crystal	space group	system	method	result
tetragonal CaCu2SiS4	I-42m	-	r²SCAN	largest Pockels coefficient 1.94 pm/V; largest n3r 29.1 pm/V; largest n3r over the permittivity along the field 3.13 pm/V
tetragonal Cu4TiS4 (copper titanium sulfide)	I-42m	-	r²SCAN	percent change of axes for 1 percent of volume (a) 0.31; percent change of axes for 1 percent of volume (c) 0.37
hexagonal Ba3Rh2MoO9 (barium rhodium molybdenum oxide)	P63/mmc	at 600 K	r²SCAN	median free path (heat carriers) 12 nm; median speed (heat carriers) 2.6 km/s; median lifetime (heat carriers) 4.5 ps
tetragonal BST50 (BaSrTi2O6)	I4mm	-	r²SCAN	Frohlich mass (hole) 1.7 m_e; Frohlich mass (electron) 0.84 m_e